Simulation summary

According to r2SCAN meta-GGA, MgCoCrO4 [Imma] has a ρ of 4.78 g/cm³, an energy relative to competing phases of 14 meV atom⁻¹ and a cohesive energy per atom of 5.26 eV atom⁻¹. At the r2SCAN meta-GGA level, the (120) surface plane of NiCuSb₂ [Pnnm] (without spin polarization) shows a surface energy of 0.63 J/m². According to r2SCAN meta-GGA, the (110) surface plane of NiCu₂Be₂ [I4/mmm] (without spin polarization) has a surface energy of 2.06 J/m². According to r²SCAN+rVV10, CsAlWSi₂N₅ [P3] has an average volume per atom of 18.1 A^3/atom. At the HSE06 hybrid DFT level, La₆SnTe₇ [P1̄] shows a calculated minimum direct band gap of 0.83 eV. At the r²SCAN, against HSE06's band edges level, P on S's site in Ag3AsS4 [Pmn21] shows a donor ionization energy of 1.06 eV, a deepest defect level measured from the nearest band edge of 0.51 eV, an acceptor energy level EA measured from the top of the valence band of 1.11 eV, a classical carrier capture barrier ΔEb of 0.76 eV and a peak position of the acceptor luminescence band of 0.87 eV. At the r²SCAN+rVV10 level, the (010) surface of Cs2MgCd2Te4 [Ibam] shows a surface energy of 0.32 J/m². According to r2SCAN meta-GGA, Fe₂Ga [P4/mmm] has a ρ of 8.06 g/cm³, an energy relative to competing phases of 28 meV atom⁻¹, a cohesive energy per atom of 4.16 eV atom⁻¹ and a total DOS at the Fermi energy of 0.55 per eV per atom. At the r2SCAN meta-GGA level, ZrPt₆Sn [Fm3̄m] shows a magnetic moment of 0.00 μB per atom. According to r2SCAN meta-GGA, W₂Co₃Ru₃ [P6̄m2] has a calculated band-gap energy of 0.00 eV. At the r²SCAN+U+rVV10 level, the (100) surface plane of CuZr₂O₅ [P2₁/c] shows a surface energy of 0.47 J/m². According to r2SCAN meta-GGA, LiSn₂As₃ [Cmc2₁] has an average volume per atom of 27.2 A^3/atom. At the r2SCAN meta-GGA level, a neutral S vacancy in CuScS2 [C2/m] shows a total magnetic moment difference (cell with one vacancy minus perfect cell) of 0.00 μB. According to r2SCAN meta-GGA, MnBe₂P₂ [P3̄m1] has a maximum local magnetic moment of 4.26 μB, a magnetic polarization J of 0.00 T and a magnetic energy difference ΔE = E_other − EFM (lowest-energy other order) of -56 meV per magnetic atom. At the r2SCAN meta-GGA level, Sr3CaCu9Zn12N3 [P4mm] shows a magnetic moment of 0.00 μB per atom. At the r²SCAN+rVV10 level, the point defect V(Te)⁰ in Ca₈MgCd₃As₄Te₆ [P3m1] shows a total magnetic moment difference (cell with one vacancy minus perfect cell) of 0.00 μB.